{"formula": "Al2O3(1-102) (α phase, clean surface)", "case": "etch step *OH + *OH → *O + H2O(g) (H2O forming from OH and a neighbouring OH; once the site has reacted with 2 HCl), lateral cell size: 1.22 nm²", "xc": "r²SCAN+rVV10", "remark": "the initial surface may have a lower form", "zero point correction to the reaction barrier [eV]": -0.12, "zero-point correction to the reaction energy to the separated products [eV]": -0.13}
{"formula": "fluorinated monoclinic ZrO2(-111), with 18.0 F per nm²", "case": "etch step *ZrF4 + HCl(g) → *ZrF4-Cl + H (on 1 O), where Cl is shared with Zr (HCl splitting its H-Cl bond), at a site with one Zr that starts bonded to O at 1.97, O at 1.99, O at 2.24, F at 2.02, F at 2.07, F at 2.16 and F at 2.36 Å, 1.33 nm² cell", "xc": "r²SCAN+rVV10", "remark": "the saddle may be that of another motion; the surface is metastable, as it has a lower form", "zero-point energy correction to the barrier relative to the adsorbed reactant [eV]": 0.09, "vibrational zero-point correction to the saddle-point energy relative to the infinitely separated reactants [eV]": 0.15}
{"formula": "bare cubic TaN(100), distorted", "case": "etch step *NH2 + *NH → *N + NH3(g) (NH3 forming from NH2 and a neighbouring NH; once the site has reacted with 3 HCl), 1.54 nm² cell", "xc": "r²SCAN+rVV10", "remark": "its electronic state is in doubt; other bonds change too; the ideal slab's distortion is peculiar to this cell; the initial surface may have a lower form; the reference surface relaxed to a lower form; the saddle covers only a later part of the step", "change in zero-point energy from initial state to transition state [eV]": -0.15}
{"formula": "otherwise H-covered Si(110)", "case": "reaction C2H2(g) → C2H2* (addition to dangling bonds; one C atom bonds to each site) at two top atoms that face each other across a trough (bare Si and bare Si), 1.25 nm² cell", "xc": "r²SCAN+rVV10", "ZPE correction to the activation barrier, relative to the adsorbed state [eV]": -0.02, "ZPE contribution to the saddle-point energy relative to the separated reactants [eV]": -0.01, "ZPE(adsorbed state before reaction) − ZPE(separated reactants) [eV]": 0.01, "change in zero-point energy from the separated reactants to the product [eV]": 0.14}